Computed values

ordered WS₁.₅Se₀.₅ (space group Cm, monoclinic), (100) plane strained biaxially by +1.2% by r2SCAN+D3(BJ) → mean atomic volume 19.0 Å³/atom